trigonal Hg2 S2 Sn1 Te1 [P3m1] / r2SCAN (remark: doubtful) / formation energy -0.1 eV per atom